DFT results

| crystal | symmetry | case | functional | remark | result |
|---|---|---|---|---|---|
| orthorhombic Au<sub>8</sub>S | No. 71 | starting from the Immm structure | LDA | doubtful: it includes the strain energy of another functional's geometry | E<sub>f</sub> 0.3 eV per atom |
| orthorhombic MnFeP<sub>2</sub> | No. 31 | applied [001]–[100] shear of +4.5% | GGA-PBEsol | - | D(E) averaged from about 0.2 eV below to about 0.2 eV above E<sub>F</sub> 0.630 states/eV per atom; spin polarization near the Fermi level -50.10 %; maximum atom-resolved spin moment 0.738 Bohr magnetons; energy difference ΔE with respect to the unstrained lattice 11.15 meV per atom; τ 7.127 GPa |